Calculations on inward oxygen diffusion at ScSi(010) (Sc-terminated) (axes c < a < b, 1.7 O atoms/nm², from its most stable site up to 2.15 Å deep to that 2.15 to 4.3 Å deep) with RPBE + harmonic transition-state theory on rescaled rev-vdW-DF2 geometries and vibrations (remark: not checked against measurements; run without spin, though it may be magnetic) yield a log₁₀ k (T = 200 °C, k in s⁻¹) of 9.7, a log₁₀ k (T = 300 °C, k in s⁻¹) of 10.3 and a log₁₀ k (T = 400 °C, k in s⁻¹) of 10.7. With transition-state theory on r²SCAN+rVV10, we obtain for the reaction Ge-S + HBr → Ge-Br + H-S of one molecule with one Ge-S bond in amorphous GeS2 (at one 2.22 Å bond picked as typical, with the attacked Ge bonded to 4 S, and the leaving S to 2 Ge at an angle of 106° to the bond) (remark: not checked against measurements; a learned potential made the glass; may be several orders of magnitude too high; the highest of 2 saddles; no tunnelling or back reaction) a log10 of the first-order rate constant in s⁻¹ at 25 °C for a molecule adjacent to the bond of -4.0 and a log10(r/s⁻¹) for the per-bond rate r at 25 °C and an equilibrium gas pressure of 1 bar of -6.1. Calculations on inward diffusion of C at the Al-terminated θ-CuAl2(001) surface (1.4 C atoms/nm², from its most stable site up to 2.15 Å deep to that 2.15 to 5 Å deep) with rev-vdW-DF2 + harmonic transition-state theory (remark: not checked against measurements) yield a log₁₀ k (T = 200 °C, k in s⁻¹) of 8.1, a log₁₀ k (T = 300 °C, k in s⁻¹) of 9.0 and a log₁₀ k (T = 400 °C, k in s⁻¹) of 9.6. Calculations on inward diffusion of S at the Ti(0001) surface (1.9 S atoms/nm², from its most stable site on the surface to that up to 2.15 Å deep) with BEEF-vdW + harmonic transition-state theory on rescaled rev-vdW-DF2 geometries and vibrations (remark: not checked against measurements; magnetic, but relaxed without spin; a whole plane shifted sideways, so it may depend on the slab's size; rough, as the saddle is mainly a motion of other atoms) yield a log₁₀ k (T = 200 °C, k in s⁻¹) of -6.4, a log₁₀ k (T = 300 °C, k in s⁻¹) of -3.1 and a log₁₀ k (T = 400 °C, k in s⁻¹) of -0.8. Calculations on the reaction Ge-Ge + H2 → Ge-H + H-Ge of one molecule with one Ge-Ge bond in amorphous phase of GeSe (at one 2.52 Å bond picked as typical, with the attacked Ge bonded to 4 Ge, and the leaving Ge to 2 Se and 2 Ge at angles of 85°, 114° and 120° to the bond) with transition-state theory on r²SCAN+rVV10 (remark: not checked against measurements; a learned potential made the glass; other bonds change too; may be several orders of magnitude too high; the highest of 3 saddles; no tunnelling or back reaction) yield a log10 of the first-order rate constant in s⁻¹ at 25 °C for a molecule adjacent to the bond of -7.8 and a log10(r/s⁻¹) for the per-bond rate r at 25 °C and an equilibrium gas pressure of 1 bar of -16.9. With RPBE + harmonic transition-state theory on rescaled rev-vdW-DF2 geometries and vibrations, we obtain for inward diffusion of H at the Si-terminated hexagonal MoSi₂(101̄1) surface (at 9.8 H nm⁻² (7 in the cell), for the most weakly bound atom with the others left on the surface: lowest-energy site within 2.15 Å → lowest-energy site 2.15 to 4.3 Å deep, tunneling ignored) (remark: not checked against measurements) a log₁₀ k (T = 200 °C, k in s⁻¹) of 7.2, a log₁₀ k (T = 300 °C, k in s⁻¹) of 8.2 and a log₁₀ k (T = 400 °C, k in s⁻¹) of 8.9. Calculations on F migration toward the surface in the Si/Ti-terminated C54-TiSi₂(131) slab (axes a < b < c, the most weakly bound atom of an adsorbed layer of 5.4 F atoms/nm² (4 per cell), with the others left on the surface, from its most stable site 2.15 to 4.3 Å deep to that up to 2.15 Å deep) with RPBE + harmonic transition-state theory on rescaled rev-vdW-DF2 geometries and vibrations (remark: not checked against measurements; metastable, as a structure with a displaced host atom lies lower; the saddle leads to a state with a displaced host atom) yield a log₁₀ k (T = 200 °C, k in s⁻¹) of -0.5, a log₁₀ k (T = 300 °C, k in s⁻¹) of 1.8 and a log₁₀ k (T = 400 °C, k in s⁻¹) of 3.5. With RPBE + harmonic transition-state theory on rescaled rev-vdW-DF2 geometries and vibrations, we obtain for inward diffusion of O at the N-terminated ε-TaN(101̄1) surface (adsorbed oxygen at 4.8 atoms per nm² (4 per cell), only the most loosely bound atom below the surface, moving from its most favorable site at most 2.15 Å deep to the most favorable one between 2.15 and 4.3 Å deep) (remark: not checked against measurements; metastable, as a structure with another adatom moved lies lower; the saddle leads to a state with a displaced host atom) a log₁₀ k (T = 200 °C, k in s⁻¹) of -14.3, a log₁₀ k (T = 300 °C, k in s⁻¹) of -9.5 and a log₁₀ k (T = 400 °C, k in s⁻¹) of -6.1. With RPBE + harmonic transition-state theory on rescaled rev-vdW-DF2 geometries and vibrations, we obtain for B out-diffusion at the Cu(100) surface (1.7 B atoms/nm², from the most stable subsurface site within 2.15 Å of the surface to the most stable surface site) (remark: not checked against measurements; a host atom moved far off its site; metastable, as a structure with a displaced host atom lies lower) a log₁₀ k (T = 200 °C, k in s⁻¹) of 11.4, a log₁₀ k (T = 300 °C, k in s⁻¹) of 11.6 and a log₁₀ k (T = 400 °C, k in s⁻¹) of 11.8. With transition-state theory on r²SCAN+rVV10, we obtain for the reaction Si-C + CH3OH → Si-OCH3 + H-C of one molecule with one Si-C bond in amorphous Si₄₀O₄₀N₁₈C₁₀H₁₄ cell representing SiOCN with 11 at.% H (1.98 Å bond (chosen for low TS and low product), Si attacked with 2 O, 1 N and 1 C neighbours, leaving C with 2 H and 2 Si neighbours at 97°, 109° and 140° to the bond) (remark: not checked against measurements; the glass is a bond-switching model; may be several orders of magnitude too high; no tunnelling or back reaction) a log10 of the first-order rate constant in s⁻¹ at 25 °C for a molecule adjacent to the bond of 12.7 and a log10(r/s⁻¹) for the per-bond rate r at 25 °C and an equilibrium gas pressure of 1 bar of -3.4. With RPBE + harmonic transition-state theory on rescaled rev-vdW-DF2 geometries and vibrations, we obtain for inward N diffusion at stepped Rh(211) (5.6 nitrogen adatoms per square nanometer (4 per cell), all left on the surface but the most weakly bound, which moves from its best surface site to its best buried site no deeper than 2.15 Å) (remark: not checked against measurements; metastable, as a structure with two adatoms bonded lies lower) a log₁₀ k (T = 200 °C, k in s⁻¹) of 2.4, a log₁₀ k (T = 300 °C, k in s⁻¹) of 4.2 and a log₁₀ k (T = 400 °C, k in s⁻¹) of 5.4. Calculations on N diffusing outward at the Al-terminated γ-phase TiAl(110) surface (indices of the four-atom cell, 1.5 N atoms/nm², from its most stable site up to 2.15 Å deep to that on the surface) with r²SCAN+rVV10 + harmonic transition-state theory on rescaled rev-vdW-DF2 geometries and vibrations (remark: not checked against measurements; the slab may have a lower magnetic state) yield a log₁₀ k (T = 200 °C, k in s⁻¹) of -8.7, a log₁₀ k (T = 300 °C, k in s⁻¹) of -4.9 and a log₁₀ k (T = 400 °C, k in s⁻¹) of -2.2. With transition-state theory on r²SCAN+rVV10, we obtain for the reaction Zr-O + H2 → Zr-H + H-O of one molecule with one Zr-O bond in amorphous phase of Zr₂Al₂O₇ (at one 2 Å bond selected for low product energy, attacked Zr coordinated by 6 O, leaving O by 3 Zr, Zr–O–Zr angles of 103° and 126° to the breaking bond) (remark: not checked against measurements; a learned potential made the glass; other bonds change too; may be several orders of magnitude too high; the search is unsure in glasses with a metal; includes the molecule's move from another atom, where it may react more easily; the attacked bond doesn't fully break; no tunnelling or back reaction) a log10 of the first-order rate constant in s⁻¹ at 25 °C for a molecule adjacent to the bond of 4.3. Calculations on the reaction Si-O + HBr → Si-Br + H-O of one molecule with one Si-O bond in amorphous silicon oxycarbide with 9% C and no H (modelled as Si42C10O64) (at one 1.67 Å bond picked as typical, with the attacked Si bonded to 3 O and 1 C, and the leaving O to 2 Si at an angle of 131° to the bond) with transition-state theory on r²SCAN+rVV10 (remark: not checked against measurements; the glass is a bond-switching model; may be several orders of magnitude too high; no tunnelling or back reaction) yield a log10 of the first-order rate constant in s⁻¹ at 25 °C for a molecule adjacent to the bond of -32.3 and a log10(r/s⁻¹) for the per-bond rate r at 25 °C and an equilibrium gas pressure of 1 bar of -32.3. Calculations on the reaction Si-O + H2O → Si-OH + H-O of one molecule with one Si-O bond in amorphous phase of TiSi₂O₆ (attack on Si in one SiO4 unit, breaking a representative 1.61 Å bond to the O that bridges 1 Si and 1 Ti at 139°) with transition-state theory on r²SCAN+rVV10 (remark: not checked against measurements; a learned potential made the glass; other bonds change too; the search is unsure in glasses with a metal; the attacked bond doesn't fully break; a higher saddle may lie on the way; no tunnelling or back reaction) yield a log10 of the first-order rate constant in s⁻¹ at 400 °C for a molecule adjacent to the bond of 0.3 and a log10 of the first-order rate constant in s⁻¹ at 900 °C for a molecule adjacent to the bond of 4.6. With transition-state theory on r²SCAN+rVV10, we obtain for the reaction Ga-O + H2O → Ga-OH + H-O of one molecule with one Ga-O bond in amorphous phase of InGaZnO₄ (for a representative 1.84 Å bond between the Ga under attack (bound to 4 O) and the leaving-group O (bound to 2 Ga and 1 Zn, at 118° and 122° to the bond)) (remark: not checked against measurements; a learned potential made the glass; other bonds change too; may be several orders of magnitude too high; the search is unsure in glasses with a metal; includes the molecule's move from another atom, where it may react more easily; the attacked bond doesn't fully break; no tunnelling or back reaction) a log10 of the first-order rate constant in s⁻¹ at 25 °C for a molecule adjacent to the bond of 11.3.